Relaxed structures from a DFT study of Ta on Si's site at the C core of the Lomer edge dislocation in SiC (F-43m)

They can include metastable forms and reference structures, such as a clean host or a free molecule. Learned potentials proposed many of the starting structures, and made any amorphous part.

The defect in the dipole's cell (C280Si279Ta, net moment 1 μB), relaxed in r2SCAN:
560
Lattice="15.3561 -15.482 -1.5404 15.3562 15.482 1.5401 0 0 12.3218" pbc="T T T"
Si 15.337 -13.814 0.001
C 16.978 -12.72 0.001
C 13.961 -12.621 0.001
Si 15.757 -9.387 0.001
Si 18.832 -9.441 0.001
Si 12.751 -9.302 0
Si 9.734 -9.199 0
C 20.433 -8.356 0
C 14.286 -8.254 0
C 17.319 -8.301 0.001
C 8.191 -8.194 0
C 11.275 -8.203 0
Si 6.647 -5.158 0
Si 9.726 -5.157 0
Si 12.736 -5.066 0
Si 15.734 -4.985 0
Si 18.818 -4.952 0
Si 21.957 -4.893 -0.001
Si 25.113 -4.892 0
C 8.186 -4.174 0
C 5.175 -4.057 0
C 11.196 -4.056 0
C 14.165 -3.904 0
C 17.216 -3.859 0
C 20.335 -3.797 0
C 26.741 -3.795 -0.001
C 23.533 -3.702 -0.001
Si 7.035 -1.037 0
Si 9.336 -1.036 0
Si 4.172 -0.676 0
Si 12.199 -0.674 0
Si 1.115 -0.581 0
Si 15.249 -0.582 0
Si 18.344 -0.52 0
Si 28.708 -0.509 0.008
Si 21.505 -0.389 -0.012
C 15.052 -14.899 1.538
Si 17.131 -11.627 1.543
C 18.763 -10.56 1.541
C 15.676 -10.478 1.543
Si 8.188 -7.178 1.54
Si 11.275 -7.179 1.541
Si 14.293 -7.186 1.542
Si 17.328 -7.189 1.541
Si 20.434 -7.206 1.541
Si 23.541 -7.212 1.54
C 6.64 -6.175 1.54
C 9.734 -6.173 1.54
C 12.779 -6.114 1.541
C 15.791 -6.077 1.541
C 18.867 -6.076 1.541
C 21.985 -6.042 1.541
Si 8.185 -3.171 1.54
Si 5.247 -3.014 1.54
Si 11.124 -3.012 1.54
Si 14.04 -2.818 1.54
Si 17.092 -2.758 1.541
Si 20.241 -2.674 1.541
Si 26.824 -2.677 1.54
Si 23.506 -2.553 1.541
C 6.768 -2.047 1.54
C 9.601 -2.046 1.54
C 3.924 -1.757 1.541
C 12.445 -1.756 1.54
C 15.465 -1.669 1.54
C 18.556 -1.614 1.54
C 28.508 -1.606 1.54
C 21.755 -1.485 1.54
C 25.285 -1.489 1.54
Si 6.236 1.436 1.541
Si 10.144 1.435 1.54
Si 3.053 1.599 1.541
Si 13.331 1.598 1.54
Si 16.423 1.662 1.54
Si 19.449 1.753 1.54
Ta 25.027 1.828 1.54
Si 27.732 1.814 1.54
Si 22.278 2.042 1.54
C 8.186 2.408 1.54
C 4.78 2.655 1.541
C 11.598 2.655 1.54
C 14.769 2.757 1.54
C 17.831 2.827 1.54
C 20.739 3.036 1.54
C 26.513 3.177 1.54
C 23.64 3.265 1.54
Si 6.623 5.942 1.541
Si 9.753 5.94 1.54
Si 12.904 6.035 1.54
Si 15.986 6.081 1.54
Si 18.998 6.158 1.54
Si 22.014 6.267 1.54
C 8.187 7.106 1.54
C 11.299 7.125 1.54
C 14.419 7.175 1.54
C 17.459 7.214 1.54
C 20.47 7.266 1.54
Si 18.994 10.411 1.541
Si 12.907 10.526 1.541
Si 15.996 10.493 1.541
C 14.509 11.625 1.541
C 17.563 11.577 1.541
Si 14.093 -11.539 1.553
C 12.705 -10.341 1.558
Si 15.313 -13.815 3.082
C 16.966 -12.723 3.081
C 13.915 -12.644 3.081
Si 15.755 -9.387 3.085
Si 18.831 -9.442 3.082
Si 12.751 -9.296 3.093
Si 9.73 -9.197 3.085
C 20.432 -8.356 3.081
C 14.286 -8.25 3.087
C 17.318 -8.301 3.082
C 8.187 -8.193 3.08
C 11.272 -8.2 3.083
Si 6.647 -5.159 3.08
Si 9.725 -5.156 3.08
Si 12.735 -5.066 3.081
Si 15.733 -4.984 3.082
Si 18.818 -4.952 3.082
Si 21.957 -4.893 3.082
Si 25.113 -4.892 3.081
C 8.185 -4.175 3.08
C 5.175 -4.057 3.08
C 11.196 -4.056 3.08
C 14.165 -3.903 3.081
C 17.215 -3.859 3.081
C 20.335 -3.797 3.082
C 26.741 -3.795 3.081
C 23.533 -3.702 3.082
Si 7.035 -1.037 3.081
Si 9.336 -1.036 3.08
Si 4.172 -0.676 3.081
Si 12.199 -0.674 3.08
Si 1.115 -0.582 3.081
Si 15.249 -0.582 3.08
Si 18.344 -0.52 3.081
Si 28.709 -0.509 3.073
Si 21.506 -0.389 3.092
Si 25.493 -0.436 3.127
C 5.892 0.377 3.081
C 10.479 0.377 3.08
C 2.791 0.517 3.081
C 13.578 0.516 3.08
C 16.664 0.576 3.08
C 19.751 0.668 3.081
C 27.289 0.711 3.066
C 22.685 1.036 3.108
Si 8.188 3.576 3.081
Si 4.91 3.762 3.082
Si 11.469 3.76 3.08
Si 14.611 3.849 3.08
Si 17.662 3.914 3.08
Si 20.619 4.091 3.082
Si 26.512 4.147 3.106
Si 23.575 4.27 3.092
C 6.596 4.781 3.081
C 9.779 4.779 3.08
C 12.973 4.919 3.08
C 16.072 4.99 3.08
C 19.065 5.101 3.079
C 22.037 5.247 3.074
C 25.083 5.276 3.083
Si 11.294 8.274 3.08
Si 14.406 8.286 3.08
Si 17.444 8.285 3.08
Si 20.461 8.293 3.079
C 9.74 9.441 3.08
C 12.862 9.404 3.08
C 15.942 9.4 3.08
C 18.955 9.362 3.08
Si 14.627 12.726 3.08
Si 17.685 12.662 3.08
C 16.257 13.814 3.081
C 24.261 0.97 3.241
C 15.064 -14.903 4.621
Si 14.076 -11.556 4.624
Si 17.124 -11.629 4.622
C 18.758 -10.561 4.621
C 15.664 -10.485 4.622
C 12.678 -10.367 4.622
Si 8.185 -7.178 4.621
Si 11.272 -7.177 4.623
Si 14.292 -7.184 4.625
Si 17.327 -7.189 4.623
Si 20.433 -7.206 4.622
Si 23.541 -7.213 4.621
C 6.638 -6.175 4.62
C 9.732 -6.172 4.621
C 12.778 -6.113 4.622
C 15.791 -6.076 4.623
C 18.867 -6.076 4.622
C 21.985 -6.043 4.622
Si 8.185 -3.171 4.621
Si 5.248 -3.014 4.621
Si 11.124 -3.012 4.62
Si 14.041 -2.817 4.621
Si 17.095 -2.757 4.622
Si 20.247 -2.675 4.625
Si 26.836 -2.685 4.629
Si 23.521 -2.557 4.628
C 6.768 -2.047 4.621
C 9.601 -2.046 4.62
C 3.925 -1.757 4.621
C 12.446 -1.756 4.62
C 15.466 -1.669 4.62
C 18.56 -1.613 4.621
C 28.516 -1.602 4.616
C 21.765 -1.494 4.627
Si 6.234 1.436 4.621
Si 10.142 1.435 4.62
Si 3.047 1.599 4.622
Si 13.328 1.598 4.62
Si 16.415 1.661 4.621
Si 19.431 1.755 4.623
Si 27.647 1.774 4.63
Si 22.243 2.08 4.636
C 8.185 2.408 4.621
C 4.777 2.655 4.621
C 11.596 2.655 4.62
C 14.764 2.757 4.62
C 17.815 2.828 4.621
C 20.698 3.044 4.624
C 26.378 3.054 4.622
C 23.542 3.312 4.629
Si 6.622 5.942 4.621
Si 9.752 5.94 4.62
Si 12.903 6.035 4.62
Si 15.984 6.082 4.62
Si 18.995 6.158 4.619
Si 22.009 6.268 4.617
C 8.187 7.106 4.621
C 11.299 7.125 4.62
C 14.418 7.175 4.62
C 17.457 7.215 4.619
C 20.467 7.267 4.616
Si 18.994 10.41 4.62
Si 12.907 10.526 4.62
Si 15.995 10.493 4.62
C 14.509 11.625 4.62
C 17.563 11.576 4.62
C 25.314 -1.514 4.65
Si 24.826 2.078 4.678
Si 15.315 -13.816 6.161
C 16.967 -12.723 6.162
C 13.916 -12.648 6.161
Si 15.749 -9.391 6.161
Si 18.828 -9.443 6.162
Si 12.739 -9.31 6.161
Si 9.727 -9.2 6.161
C 20.43 -8.357 6.161
C 14.278 -8.258 6.161
C 17.314 -8.303 6.161
C 8.185 -8.192 6.161
C 11.269 -8.202 6.161
Si 6.646 -5.159 6.161
Si 9.724 -5.156 6.161
Si 12.735 -5.064 6.161
Si 15.735 -4.982 6.161
Si 18.82 -4.952 6.162
Si 21.961 -4.893 6.163
Si 25.117 -4.893 6.162
C 8.184 -4.175 6.161
C 5.175 -4.058 6.161
C 11.195 -4.055 6.161
C 14.165 -3.902 6.161
C 17.217 -3.858 6.161
C 20.338 -3.798 6.163
C 26.749 -3.802 6.164
C 23.539 -3.705 6.164
Si 7.037 -1.037 6.161
Si 9.337 -1.036 6.161
Si 4.176 -0.675 6.162
Si 12.2 -0.675 6.161
Si 1.124 -0.581 6.162
Si 15.251 -0.582 6.161
Si 18.354 -0.519 6.162
Si 28.732 -0.513 6.162
Si 21.547 -0.376 6.164
Si 25.538 -0.375 6.176
C 5.894 0.377 6.162
C 10.479 0.377 6.161
C 2.795 0.516 6.162
C 13.578 0.516 6.16
C 16.666 0.576 6.161
C 19.763 0.67 6.161
C 27.326 0.678 6.161
C 22.73 1.058 6.167
C 24.364 1.058 6.193
Si 8.187 3.576 6.161
Si 4.907 3.761 6.162
Si 11.468 3.76 6.16
Si 14.607 3.849 6.16
Si 17.655 3.916 6.161
Si 20.604 4.099 6.163
Si 26.479 4.111 6.166
Si 23.541 4.29 6.166
C 6.594 4.78 6.161
C 9.777 4.779 6.16
C 12.971 4.92 6.16
C 16.067 4.992 6.16
C 19.053 5.107 6.161
C 22.012 5.268 6.161
C 25.071 5.273 6.161
Si 11.294 8.274 6.16
Si 14.405 8.286 6.16
Si 17.442 8.285 6.16
Si 20.459 8.293 6.159
C 9.74 9.441 6.161
C 12.862 9.404 6.16
C 15.941 9.4 6.16
C 18.953 9.362 6.159
Si 14.63 12.728 6.158
Si 17.687 12.662 6.161
C 16.261 13.814 6.161
C 15.064 -14.902 7.702
Si 14.076 -11.556 7.699
Si 17.124 -11.629 7.701
C 18.758 -10.561 7.702
C 15.664 -10.485 7.702
C 12.678 -10.367 7.7
Si 8.185 -7.178 7.701
Si 11.272 -7.177 7.699
Si 14.292 -7.184 7.698
Si 17.327 -7.189 7.701
Si 20.433 -7.207 7.701
Si 23.542 -7.213 7.701
C 6.638 -6.175 7.702
C 9.732 -6.172 7.701
C 12.778 -6.113 7.7
C 15.791 -6.076 7.7
C 18.867 -6.078 7.701
C 21.986 -6.044 7.701
Si 8.186 -3.171 7.701
Si 5.249 -3.014 7.702
Si 11.125 -3.012 7.701
Si 14.042 -2.817 7.701
Si 17.097 -2.756 7.702
Si 20.252 -2.671 7.702
Si 26.834 -2.676 7.701
Si 23.535 -2.547 7.701
C 6.769 -2.047 7.701
C 9.602 -2.046 7.701
C 3.927 -1.757 7.702
C 12.446 -1.756 7.701
C 15.467 -1.669 7.701
C 18.563 -1.613 7.701
C 28.525 -1.61 7.701
C 21.773 -1.488 7.701
C 25.318 -1.493 7.701
Si 6.234 1.436 7.702
Si 10.142 1.435 7.701
Si 3.048 1.599 7.702
Si 13.328 1.598 7.701
Si 16.416 1.661 7.701
Si 19.435 1.756 7.701
Si 27.652 1.765 7.701
Si 22.253 2.082 7.701
Si 24.834 2.088 7.701
C 8.185 2.408 7.701
C 4.777 2.655 7.702
C 11.596 2.655 7.7
C 14.764 2.757 7.7
C 17.816 2.829 7.701
C 20.702 3.045 7.701
C 26.387 3.053 7.701
C 23.543 3.321 7.701
Si 6.621 5.941 7.701
Si 9.752 5.94 7.701
Si 12.902 6.036 7.7
Si 15.981 6.083 7.701
Si 18.99 6.162 7.701
Si 22 6.276 7.701
C 8.186 7.105 7.701
C 11.298 7.125 7.7
C 14.417 7.176 7.7
C 17.453 7.218 7.701
C 20.459 7.274 7.701
Si 18.995 10.409 7.701
Si 12.911 10.524 7.702
Si 15.997 10.493 7.7
C 14.512 11.625 7.699
C 17.565 11.576 7.701
Si 15.313 -13.815 9.24
C 16.966 -12.723 9.243
C 13.915 -12.644 9.243
Si 15.755 -9.387 9.238
Si 18.831 -9.442 9.241
Si 12.751 -9.296 9.23
Si 9.73 -9.197 9.237
C 20.432 -8.356 9.241
C 14.286 -8.25 9.235
C 17.318 -8.301 9.241
C 8.187 -8.193 9.242
C 11.272 -8.2 9.239
Si 6.647 -5.159 9.242
Si 9.725 -5.156 9.242
Si 12.736 -5.066 9.241
Si 15.734 -4.984 9.241
Si 18.82 -4.953 9.241
Si 21.961 -4.893 9.24
Si 25.117 -4.893 9.24
C 8.186 -4.175 9.242
C 5.176 -4.057 9.242
C 11.196 -4.056 9.241
C 14.165 -3.903 9.241
C 17.217 -3.859 9.241
C 20.337 -3.798 9.24
C 26.749 -3.802 9.238
C 23.539 -3.705 9.238
Si 7.037 -1.037 9.242
Si 9.337 -1.036 9.241
Si 4.176 -0.675 9.242
Si 12.2 -0.675 9.241
Si 1.124 -0.581 9.242
Si 15.251 -0.582 9.241
Si 18.354 -0.519 9.241
Si 28.732 -0.513 9.241
Si 21.547 -0.376 9.239
Si 25.538 -0.375 9.226
C 5.894 0.378 9.242
C 10.479 0.377 9.241
C 2.795 0.516 9.242
C 13.578 0.516 9.241
C 16.666 0.576 9.241
C 19.763 0.67 9.241
C 27.326 0.678 9.242
C 22.73 1.058 9.235
C 24.364 1.058 9.209
Si 8.187 3.576 9.241
Si 4.907 3.761 9.242
Si 11.468 3.76 9.241
Si 14.607 3.849 9.241
Si 17.654 3.916 9.24
Si 20.604 4.099 9.24
Si 26.479 4.111 9.236
Si 23.541 4.29 9.237
C 6.594 4.78 9.242
C 9.777 4.779 9.241
C 12.971 4.92 9.241
C 16.067 4.992 9.241
C 19.053 5.107 9.241
C 22.012 5.268 9.242
C 25.071 5.273 9.241
Si 11.296 8.273 9.241
Si 14.406 8.285 9.241
Si 17.443 8.285 9.242
Si 20.459 8.293 9.244
C 9.742 9.439 9.241
C 12.865 9.401 9.241
C 15.942 9.401 9.242
C 18.954 9.362 9.243
Si 14.634 12.725 9.242
Si 17.689 12.661 9.242
C 16.264 13.814 9.242
Si 24.825 2.078 10.724
C 15.052 -14.899 10.785
Si 17.131 -11.627 10.781
Si 14.093 -11.539 10.77
C 18.763 -10.56 10.782
C 15.676 -10.479 10.78
C 12.705 -10.341 10.765
Si 8.188 -7.178 10.782
Si 11.275 -7.179 10.781
Si 14.293 -7.186 10.78
Si 17.328 -7.189 10.781
Si 20.434 -7.206 10.782
Si 23.541 -7.213 10.781
C 6.64 -6.175 10.783
C 9.735 -6.173 10.782
C 12.779 -6.114 10.781
C 15.791 -6.077 10.781
C 18.868 -6.077 10.781
C 21.986 -6.043 10.781
Si 8.186 -3.171 10.782
Si 5.248 -3.014 10.782
Si 11.124 -3.012 10.782
Si 14.041 -2.818 10.782
Si 17.095 -2.757 10.781
Si 20.246 -2.676 10.778
Si 26.835 -2.685 10.773
Si 23.521 -2.557 10.774
C 6.769 -2.047 10.782
C 9.602 -2.046 10.782
C 3.925 -1.757 10.782
C 12.446 -1.756 10.782
C 15.466 -1.669 10.782
C 18.56 -1.614 10.781
C 28.515 -1.602 10.787
C 21.765 -1.494 10.776
C 25.314 -1.515 10.752
Si 6.234 1.436 10.782
Si 10.142 1.435 10.781
Si 3.046 1.599 10.782
Si 13.328 1.598 10.781
Si 16.415 1.661 10.781
Si 19.431 1.755 10.779
Si 27.646 1.774 10.773
Si 22.242 2.08 10.767
C 8.185 2.408 10.782
C 4.777 2.655 10.783
C 11.597 2.655 10.781
C 14.764 2.757 10.781
C 17.815 2.828 10.78
C 20.698 3.045 10.779
C 26.378 3.054 10.78
C 23.541 3.312 10.773
Si 6.622 5.941 10.782
Si 9.753 5.94 10.782
Si 12.903 6.035 10.781
Si 15.984 6.082 10.782
Si 18.995 6.159 10.783
Si 22.009 6.268 10.785
C 8.187 7.105 10.782
C 11.299 7.125 10.782
C 14.419 7.175 10.782
C 17.457 7.215 10.783
C 20.467 7.267 10.787
Si 18.995 10.41 10.783
Si 12.911 10.524 10.78
Si 15.997 10.494 10.783
C 14.512 11.625 10.784
C 17.565 11.577 10.783
C 24.261 0.97 12.161
Si 25.492 -0.437 12.275
C 5.892 0.377 12.322
C 10.479 0.377 12.322
C 2.791 0.517 12.323
C 13.578 0.516 12.321
C 16.664 0.576 12.321
C 19.751 0.668 12.321
C 27.289 0.711 12.337
C 22.685 1.036 12.295
Si 8.188 3.576 12.322
Si 4.91 3.762 12.322
Si 11.47 3.76 12.321
Si 14.611 3.849 12.321
Si 17.662 3.914 12.321
Si 20.619 4.091 12.321
Si 26.512 4.147 12.296
Si 23.575 4.27 12.31
C 6.596 4.78 12.322
C 9.779 4.779 12.322
C 12.974 4.919 12.321
C 16.072 4.99 12.322
C 19.065 5.101 12.324
C 22.037 5.247 12.329
C 25.083 5.276 12.32
Si 11.295 8.274 12.322
Si 14.406 8.286 12.322
Si 17.444 8.285 12.323
Si 20.461 8.293 12.324
C 9.741 9.441 12.322
C 12.863 9.404 12.322
C 15.943 9.4 12.323
C 18.955 9.362 12.323
Si 14.63 12.728 12.325
Si 17.687 12.662 12.323
C 16.261 13.815 12.323
